Calculated properties

DFT-r2SCAN gives Ti→Al substitution (Ti in place of Al) at the Σ3 (112)[1-10] symmetric tilt GB in CsCl-structure NiAl (lowest-energy site, one solute atom per 0.80 nm²) a smallest Ti-Ni spacing around the Ti solute of 2.44 angstrom, a smallest Ti-Al spacing around the Ti solute of 2.85 angstrom and a Ti solute Voronoi volume of 11.9 Å^3.